DFT results

With r2SCAN+D3(BJ), we obtain for C₁₀H₈Br₂Cl₂N₂Pd [P-1] (P = 1 GPa) a softest optical mode frequency at q = 0 (negative if unstable) of 46.31 cm⁻¹.
With PET-MAD-S 1.6 (machine-learned potential), we obtain for CaCd₅As₄ [P-3m1] a softest optical mode frequency at q = 0 (negative if unstable) of 32.80 cm⁻¹.
With SevenNet-0 (machine-learned potential), we obtain for Fe₂CoB₂ [P4/mbm] (remark: doubtful: it relaxed to a cell whose proportions differ from the given one's by over 8%) a softest optical mode frequency at q = 0 (negative if unstable) of 124.9 cm⁻¹.
Calculations on In₄Ga₃As₆Sb [R3m] with SevenNet-l3i5 (machine-learned potential) yield a softest optical mode frequency at q = 0 (negative if unstable) of 24.55 cm⁻¹.
Calculations on MnNi₅ [Cmmm] with SevenNet-l3i5 (machine-learned potential) yield a softest optical mode frequency at q = 0 (negative if unstable) of 152.0 cm⁻¹.
With BEEF-vdW, we obtain for In₂ZrC [P6₃/mmc] a softest optical mode frequency at q = 0 (negative if unstable) of 32.32 cm⁻¹.
With PET-MAD-S 1.6 (machine-learned potential), we obtain for Zr₄TlCdC₂ [P-6m2] a softest optical mode frequency at q = 0 (negative if unstable) of 41.67 cm⁻¹.
Calculations on CsAgCdTe₂ [I-4m2] with SevenNet-0 (machine-learned potential) yield a softest optical mode frequency at q = 0 (negative if unstable) of 29.54 cm⁻¹.
Calculations on Pt₃AgSi₆ [R-3m] with MACE-MPA-0 (machine-learned potential) yield a softest optical mode frequency at q = 0 (negative if unstable) of -29.07 cm⁻¹.
Calculations on Fe8Zn [I4/mmm] with PET-OMat-S (machine-learned potential) yield a softest optical mode frequency at q = 0 (negative if unstable) of 101.5 cm⁻¹.
With PET-OMat-S (machine-learned potential), we obtain for BaMg₂Pd [Cmcm] a softest optical mode frequency at q = 0 (negative if unstable) of 56.12 cm⁻¹.
Calculations on ZnIn₄Sb₄S [R3m] with PET-OMat-S (machine-learned potential) yield a softest optical mode frequency at q = 0 (negative if unstable) of -35.19 cm⁻¹.
Calculations on Tl₂HgSnS₄ [C2] with MACE-MPA-0 (machine-learned potential) yield a softest optical mode frequency at q = 0 (negative if unstable) of 13.05 cm⁻¹.
With PBEsol, we obtain for Zr₂N₂Te [Immm] a softest optical mode frequency at q = 0 (negative if unstable) of 22.30 cm⁻¹, a threshold energy for strong absorption (10 per micrometer) of 2.198 eV, a reflectivity R(λ = 589 nm) of 38.42 %, a refractive index n (λ = 589 nm) of 4.240, an extinction coefficient k at 589 nm of 0.286 and a refractive index n (λ = 193 nm) of 2.193.
With PET-OMat-S (machine-learned potential), we obtain for CoIn₂Ni₂ [I4mm] a softest optical mode frequency at q = 0 (negative if unstable) of 96.28 cm⁻¹.
With r²SCAN, we obtain for IrCo₅Al₆ [Cmmm] a softest optical mode frequency at q = 0 (negative if unstable) of 144.0 cm⁻¹.